Computed values

According to r2SCAN+rVV10, the band of the C-C stretch of CH3 bonded to C (one mode per cell) at the reacting site before the step Et* + H* → C2H6 (earlier: C2H6 dissociates at a bond to H) on bare Mo(110) (1.1 nm² cell) (remark: such values missed their lab check in r2SCAN+rVV10) has a harmonic frequency of 973 cm^-1.
At the r2SCAN with HSE06 band edges level, a Gd(Al) center in ordered Ga0.875Al0.125As [F-43m, cubic] (atomically ordered alloy, growth limit most favourable to defect formation, gadolinium and aluminum chemical potentials of -3.61 and -1.25 eV, respectively, measured from the elements) (remark: the guest's 4f shell is frozen; not checked against measurements) shows a defect formation energy of the +2 charge state for EF at the valence band edge of 3.21 eV, a defect formation energy of the 0 charge state for EF at the valence band edge of 2.48 eV and an energy of defect formation with the Fermi level at the gap centre of 2.48 eV.
According to harmonic transition-state theory on r2SCAN+rVV10//rev-vdW-DF2, the reaction Co(iPr-dad)* → Co* + iPr-dad* on Co/Si-terminated CoSi2(110) (iPr-dad: 1,4-diisopropyl-1,4-diazabutadiene) (remark: the same calculation in rev-vdW-DF2 missed its lab check on barriers; no saddle was found on the path) has a log10 of the rate constant of the forward reaction in s⁻¹ at 200 °C of 6.9, a log10 of the rate constant of the forward reaction in s⁻¹ at 300 °C of 8.2, a log10 of the rate constant of the forward reaction in s⁻¹ at 400 °C of 9.0 and a log10 of the site-normalized backward rate constant in s⁻¹ at unit coverages, 300 °C of 5.0.
According to r2SCAN ΔSCF on r2SCAN+rVV10 geometries, a C atom (bonded to H and 2 N; C-N 1.33 Å) of intact adsorbed 1,2,4-triazole on hydroxyl-covered anatase TiO2(001) with a terminal OH density of 4.7 × 10¹⁴ cm⁻² (adsorbate coverage of 0.78 per nm²) (remark: not checked against measurements; the real surface's full reconstruction is left out) has a core-level C 1s binding-energy shift (relative to C bonded to H and 2 N in gaseous triazole, 1.32 and 1.34 Å from its heavy neighbours) of -0.38 eV, an initial-state part of the C 1s shift (relative to C bonded to H and 2 N in gaseous triazole, 1.32 and 1.34 Å from its heavy neighbours) of 0.94 eV and a final-state (screening) part of the C 1s shift (relative to C bonded to H and 2 N in gaseous triazole, 1.32 and 1.34 Å from its heavy neighbours) of -1.32 eV.